Simulation summary

At the G0W0@ωB97X-D3(BJ)//ωB97X-D3(BJ) level, gaseous TiH2Cl (name: chlorodihydridotitanium) (remark: not checked against measurements) shows a BE of occupied level 1 (levels counted from the highest, degeneracies grouped) of 9.3 eV, a BE of occupied level 2 (levels counted from the highest, degeneracies grouped) of 11.0 eV, a BE of occupied level 3 (levels counted from the highest, degeneracies grouped) of 11.6 eV, a BE of occupied level 4 (levels counted from the highest, degeneracies grouped) of 11.7 eV, a BE of occupied level 5 (levels counted from the highest, degeneracies grouped) of 12.3 eV and a BE of occupied level 6 (levels counted from the highest, degeneracies grouped) of 13.3 eV. According to G0W0@ωB97X-D3(BJ)//ωB97X-D3(BJ), gaseous HfF2(NMe2)2 (name: bis(dimethylamido)difluorohafnium) (remark: not checked against measurements) has a BE of occupied level 1 (levels counted from the highest, degeneracies grouped) of 8.7 eV, a BE of occupied level 2 (levels counted from the highest, degeneracies grouped) of 9.0 eV, a BE of occupied level 3 (levels counted from the highest, degeneracies grouped) of 11.7 eV, a BE of occupied level 4 (levels counted from the highest, degeneracies grouped) of 13.3 eV, a BE of occupied level 5 (levels counted from the highest, degeneracies grouped) of 13.5 eV and a BE of occupied level 6 (levels counted from the highest, degeneracies grouped) of 14.1 eV. According to G0W0@ωB97X-D3(BJ)//ωB97X-D3(BJ), gaseous AlCl2(SH) (name: dichloro(sulfanyl)aluminium) has a BE of occupied level 1 (levels counted from the highest, degeneracies grouped) of 10.7 eV. At the G0W0@ωB97X-D3(BJ)//ωB97X-D3(BJ) level, gaseous TaO(NH2)3 (name: triamidooxotantalum) (remark: not checked against measurements) shows a BE of occupied level 1 (levels counted from the highest, degeneracies grouped) of 9.2 eV, a BE of occupied level 2 (levels counted from the highest, degeneracies grouped) of 10.4 eV, a BE of occupied level 3 (levels counted from the highest, degeneracies grouped) of 11.3 eV, a BE of occupied level 4 (levels counted from the highest, degeneracies grouped) of 11.6 eV, a BE of occupied level 5 (levels counted from the highest, degeneracies grouped) of 13.6 eV and a BE of occupied level 6 (levels counted from the highest, degeneracies grouped) of 14.1 eV. According to G0W0@ωB97X-D3(BJ)//ωB97X-D3(BJ), gaseous BHI (name: hydridoiodoboron) (remark: not checked against measurements) has a BE of occupied level 1 (levels counted from the highest, degeneracies grouped) of 8.5 eV, a BE of occupied level 2 (levels counted from the highest, degeneracies grouped) of 10.5 eV, a BE of occupied level 3 (levels counted from the highest, degeneracies grouped) of 10.9 eV, a BE of occupied level 4 (levels counted from the highest, degeneracies grouped) of 11.1 eV, a BE of occupied level 5 (levels counted from the highest, degeneracies grouped) of 12.8 eV and a BE of occupied level 6 (levels counted from the highest, degeneracies grouped) of 13.2 eV. At the G0W0@ωB97X-D3(BJ)//ωB97X-D3(BJ) level, gaseous W(CO)5(NMe3) (name: pentacarbonyl(trimethylamine)tungsten) (remark: not checked against measurements) shows a BE of occupied level 1 (levels counted from the highest, degeneracies grouped) of 7.3 eV, a BE of occupied level 2 (levels counted from the highest, degeneracies grouped) of 7.8 eV, a BE of occupied level 3 (levels counted from the highest, degeneracies grouped) of 11.1 eV, a BE of occupied level 4 (levels counted from the highest, degeneracies grouped) of 13.5 eV, a BE of occupied level 5 (levels counted from the highest, degeneracies grouped) of 13.7 eV and a BE of occupied level 6 (levels counted from the highest, degeneracies grouped) of 13.8 eV. According to G0W0@ωB97X-D3(BJ)//ωB97X-D3(BJ), gaseous NbCl5(NH3) (name: amminepentachloroniobium) (remark: not checked against measurements) has a BE of occupied level 1 (levels counted from the highest, degeneracies grouped) of 10.7 eV, a BE of occupied level 2 (levels counted from the highest, degeneracies grouped) of 11.4 eV, a BE of occupied level 3 (levels counted from the highest, degeneracies grouped) of 11.6 eV, a BE of occupied level 4 (levels counted from the highest, degeneracies grouped) of 12.6 eV, a BE of occupied level 5 (levels counted from the highest, degeneracies grouped) of 13.2 eV and a BE of occupied level 6 (levels counted from the highest, degeneracies grouped) of 13.3 eV. At the G0W0@ωB97X-D3(BJ)//ωB97X-D3(BJ) level, gaseous V(CF3)Cl3 (name: trichloro(trifluoromethyl)vanadium) (remark: not checked against measurements) shows a BE of occupied level 1 (levels counted from the highest, degeneracies grouped) of 10.2 eV, a BE of occupied level 2 (levels counted from the highest, degeneracies grouped) of 11.8 eV, a BE of occupied level 3 (levels counted from the highest, degeneracies grouped) of 12.1 eV, a BE of occupied level 4 (levels counted from the highest, degeneracies grouped) of 12.6 eV, a BE of occupied level 5 (levels counted from the highest, degeneracies grouped) of 12.9 eV and a BE of occupied level 6 (levels counted from the highest, degeneracies grouped) of 13.1 eV. At the G0W0@ωB97X-D3(BJ)//ωB97X-D3(BJ) level, gaseous SiMe(OSiH3) (name: methyl(siloxo)silicon) shows a BE of occupied level 1 (levels counted from the highest, degeneracies grouped) of 8.6 eV, a BE of occupied level 2 (levels counted from the highest, degeneracies grouped) of 12.0 eV, a BE of occupied level 3 (levels counted from the highest, degeneracies grouped) of 12.2 eV, a BE of occupied level 4 (levels counted from the highest, degeneracies grouped) of 13.0 eV, a BE of occupied level 5 (levels counted from the highest, degeneracies grouped) of 14.0 eV and a BE of occupied level 6 (levels counted from the highest, degeneracies grouped) of 14.6 eV. According to G0W0@ωB97X-D3(BJ)//ωB97X-D3(BJ), gaseous Ti(OMe)3(OSiMe3) (name: trimethoxo(trimethylsiloxo)titanium) (remark: not checked against measurements) has a BE of occupied level 1 (levels counted from the highest, degeneracies grouped) of 10.0 eV, a BE of occupied level 2 (levels counted from the highest, degeneracies grouped) of 10.5 eV, a BE of occupied level 3 (levels counted from the highest, degeneracies grouped) of 10.7 eV, a BE of occupied level 4 (levels counted from the highest, degeneracies grouped) of 10.9 eV, a BE of occupied level 5 (levels counted from the highest, degeneracies grouped) of 11.2 eV and a BE of occupied level 6 (levels counted from the highest, degeneracies grouped) of 12.2 eV. At the G0W0@ωB97X-D3(BJ)//ωB97X-D3(BJ) level, gaseous VMe4 (name: tetramethylvanadium) (remark: not checked against measurements) shows a BE of occupied level 1 (levels counted from the highest, degeneracies grouped) of 7.9 eV, a BE of occupied level 2 (levels counted from the highest, degeneracies grouped) of 9.7 eV, a BE of occupied level 3 (levels counted from the highest, degeneracies grouped) of 9.9 eV, a BE of occupied level 4 (levels counted from the highest, degeneracies grouped) of 10.5 eV, a BE of occupied level 5 (levels counted from the highest, degeneracies grouped) of 13.5 eV and a BE of occupied level 6 (levels counted from the highest, degeneracies grouped) of 14.0 eV. At the G0W0@ωB97X-D3(BJ)//ωB97X-D3(BJ) level, gaseous Mo(tBu)F5 (name: (tert-butyl)pentafluoromolybdenum) (remark: not checked against measurements) shows a BE of occupied level 1 (levels counted from the highest, degeneracies grouped) of 10.5 eV, a BE of occupied level 2 (levels counted from the highest, degeneracies grouped) of 12.9 eV, a BE of occupied level 3 (levels counted from the highest, degeneracies grouped) of 13.7 eV, a BE of occupied level 4 (levels counted from the highest, degeneracies grouped) of 13.7 eV, a BE of occupied level 5 (levels counted from the highest, degeneracies grouped) of 14.0 eV and a BE of occupied level 6 (levels counted from the highest, degeneracies grouped) of 14.2 eV. At the G0W0@ωB97X-D3(BJ)//ωB97X-D3(BJ) level, gaseous LuBr3 (name: lutetium tribromide) (remark: not checked against measurements) shows a BE of occupied level 1 (levels counted from the highest, degeneracies grouped) of 10.7 eV, a BE of occupied level 2 (levels counted from the highest, degeneracies grouped) of 11.2 eV, a BE of occupied level 3 (levels counted from the highest, degeneracies grouped) of 11.8 eV, a BE of occupied level 4 (levels counted from the highest, degeneracies grouped) of 12.7 eV, a BE of occupied level 5 (levels counted from the highest, degeneracies grouped) of 17.7 eV and a BE of occupied level 6 (levels counted from the highest, degeneracies grouped) of 23.4 eV. According to G0W0@ωB97X-D3(BJ)//ωB97X-D3(BJ), gaseous BF(NH3) (name: amminefluoroboron) has a BE of occupied level 1 (levels counted from the highest, degeneracies grouped) of 9.8 eV, a BE of occupied level 2 (levels counted from the highest, degeneracies grouped) of 11.5 eV, a BE of occupied level 3 (levels counted from the highest, degeneracies grouped) of 16.8 eV and a BE of occupied level 4 (levels counted from the highest, degeneracies grouped) of 17.6 eV. According to G0W0@ωB97X-D3(BJ)//ωB97X-D3(BJ), gaseous VOCl3 (name: trichlorooxovanadium) (remark: not checked against measurements) has a BE of occupied level 1 (levels counted from the highest, degeneracies grouped) of 12.0 eV, a BE of occupied level 2 (levels counted from the highest, degeneracies grouped) of 12.1 eV, a BE of occupied level 3 (levels counted from the highest, degeneracies grouped) of 12.9 eV, a BE of occupied level 4 (levels counted from the highest, degeneracies grouped) of 13.2 eV, a BE of occupied level 5 (levels counted from the highest, degeneracies grouped) of 13.9 eV and a BE of occupied level 6 (levels counted from the highest, degeneracies grouped) of 14.2 eV. According to G0W0@ωB97X-D3(BJ)//ωB97X-D3(BJ), gaseous Cu(CNMe) (name: (methyl isocyanide)copper) (remark: not checked against measurements) has a BE of occupied level 1 (levels counted from the highest, degeneracies grouped) of 5.3 eV, a BE of occupied level 2 (levels counted from the highest, degeneracies grouped) of 8.3 eV, a BE of occupied level 3 (levels counted from the highest, degeneracies grouped) of 8.7 eV, a BE of occupied level 4 (levels counted from the highest, degeneracies grouped) of 9.0 eV, a BE of occupied level 5 (levels counted from the highest, degeneracies grouped) of 13.7 eV and a BE of occupied level 6 (levels counted from the highest, degeneracies grouped) of 14.6 eV. According to G0W0@ωB97X-D3(BJ)//ωB97X-D3(BJ), gaseous IrCl(PF3)2 (name: chlorobis(trifluorophosphine)iridium) (remark: not checked against measurements) has a BE of occupied level 1 (levels counted from the highest, degeneracies grouped) of 9.2 eV, a BE of occupied level 2 (levels counted from the highest, degeneracies grouped) of 9.9 eV, a BE of occupied level 3 (levels counted from the highest, degeneracies grouped) of 10.4 eV, a BE of occupied level 4 (levels counted from the highest, degeneracies grouped) of 11.0 eV, a BE of occupied level 5 (levels counted from the highest, degeneracies grouped) of 11.6 eV and a BE of occupied level 6 (levels counted from the highest, degeneracies grouped) of 12.2 eV. According to G0W0@ωB97X-D3(BJ)//ωB97X-D3(BJ), gaseous BaI (name: barium monoiodide) (remark: not checked against measurements) has a BE of occupied level 1 (levels counted from the highest, degeneracies grouped) of 5.1 eV, a BE of occupied level 2 (levels counted from the highest, degeneracies grouped) of 9.0 eV, a BE of occupied level 3 (levels counted from the highest, degeneracies grouped) of 9.4 eV and a BE of occupied level 4 (levels counted from the highest, degeneracies grouped) of 19.4 eV. At the G0W0@ωB97X-D3(BJ)//ωB97X-D3(BJ) level, gaseous SiMe2(NC4H8) (name: dimethyl(pyrrolidino)silicon) (remark: not checked against measurements) shows a BE of occupied level 1 (levels counted from the highest, degeneracies grouped) of 6.7 eV, a BE of occupied level 2 (levels counted from the highest, degeneracies grouped) of 8.7 eV, a BE of occupied level 3 (levels counted from the highest, degeneracies grouped) of 9.4 eV, a BE of occupied level 4 (levels counted from the highest, degeneracies grouped) of 10.8 eV, a BE of occupied level 5 (levels counted from the highest, degeneracies grouped) of 11.0 eV and a BE of occupied level 6 (levels counted from the highest, degeneracies grouped) of 11.7 eV. According to G0W0@ωB97X-D3(BJ)//ωB97X-D3(BJ), gaseous TeEtF (name: ethylfluorotellurium) has a BE of occupied level 1 (levels counted from the highest, degeneracies grouped) of 8.3 eV. According to G0W0@ωB97X-D3(BJ)//ωB97X-D3(BJ), gaseous SiH2(CO) (name: carbonyldihydridosilicon) has a BE of occupied level 1 (levels counted from the highest, degeneracies grouped) of 9.0 eV, a BE of occupied level 2 (levels counted from the highest, degeneracies grouped) of 12.2 eV, a BE of occupied level 3 (levels counted from the highest, degeneracies grouped) of 14.0 eV, a BE of occupied level 4 (levels counted from the highest, degeneracies grouped) of 17.1 eV and a BE of occupied level 5 (levels counted from the highest, degeneracies grouped) of 18.6 eV. At the G0W0@ωB97X-D3(BJ)//ωB97X-D3(BJ) level, gaseous Hf(allyl)(NMe2)3 (name: (allyl)tris(dimethylamido)hafnium) (remark: not checked against measurements) shows a BE of occupied level 1 (levels counted from the highest, degeneracies grouped) of 7.4 eV, a BE of occupied level 2 (levels counted from the highest, degeneracies grouped) of 8.0 eV, a BE of occupied level 3 (levels counted from the highest, degeneracies grouped) of 8.2 eV, a BE of occupied level 4 (levels counted from the highest, degeneracies grouped) of 8.4 eV, a BE of occupied level 5 (levels counted from the highest, degeneracies grouped) of 10.7 eV and a BE of occupied level 6 (levels counted from the highest, degeneracies grouped) of 11.1 eV. At the G0W0@ωB97X-D3(BJ)//ωB97X-D3(BJ) level, gaseous B(SMe)3 (name: tris(methanethiolato)borane) shows a BE of occupied level 1 (levels counted from the highest, degeneracies grouped) of 9.0 eV, a BE of occupied level 2 (levels counted from the highest, degeneracies grouped) of 10.7 eV, a BE of occupied level 3 (levels counted from the highest, degeneracies grouped) of 10.8 eV, a BE of occupied level 4 (levels counted from the highest, degeneracies grouped) of 11.7 eV, a BE of occupied level 5 (levels counted from the highest, degeneracies grouped) of 13.3 eV and a BE of occupied level 6 (levels counted from the highest, degeneracies grouped) of 14.1 eV. At the G0W0@ωB97X-D3(BJ)//ωB97X-D3(BJ) level, gaseous OsMe2 (name: dimethylosmium) (remark: not checked against measurements) shows a BE of occupied level 1 (levels counted from the highest, degeneracies grouped) of 7.2 eV, a BE of occupied level 2 (levels counted from the highest, degeneracies grouped) of 7.3 eV, a BE of occupied level 3 (levels counted from the highest, degeneracies grouped) of 8.2 eV, a BE of occupied level 4 (levels counted from the highest, degeneracies grouped) of 8.3 eV, a BE of occupied level 5 (levels counted from the highest, degeneracies grouped) of 8.8 eV and a BE of occupied level 6 (levels counted from the highest, degeneracies grouped) of 8.9 eV. According to G0W0@ωB97X-D3(BJ)//ωB97X-D3(BJ), gaseous CH2Br (name: bromomethyl radical) (remark: not checked against measurements) has a BE of occupied level 1 (levels counted from the highest, degeneracies grouped) of 8.8 eV, a BE of occupied level 2 (levels counted from the highest, degeneracies grouped) of 11.0 eV, a BE of occupied level 3 (levels counted from the highest, degeneracies grouped) of 11.5 eV, a BE of occupied level 4 (levels counted from the highest, degeneracies grouped) of 12.6 eV, a BE of occupied level 5 (levels counted from the highest, degeneracies grouped) of 14.2 eV and a BE of occupied level 6 (levels counted from the highest, degeneracies grouped) of 14.5 eV.